First-principles data

Compound, Symmetry, System, Functional, Remark, Result
WS2, -, "sheet, +3% biaxial strain in its plane", PET-OMAD-S (machine-learned potential), -, "energy relative to the unstrained cell 28.59 meV/atom; mean in-plane stress, positive in tension 5.001 N/m"
lead iron cobalt oxide (Pb2FeCoO6), Fm-3m, under 12 GPa, rSCAN, -, magnetic moment 0.49 μB per atom
HfTi3O8, P2/m, -1.5% biaxial strain in the (100) plane, GFN1-xTB (tight binding), -, calculated band gap 1.47 eV
platinum nickel germanide (PtNiGe2), Pmc2_1, -, WC, doubtful: it includes the strain energy of another functional's geometry, formation energy -0.43 eV per atom